Calculated properties

With DFT (r2SCAN), we obtain for Ba6Au3Sn [No. 11] a mean Ba Bader volume of 36.0 Å3, a mean Au Bader volume of 50.7 Å3 and a mean Sn Bader volume of 60.4 Å3.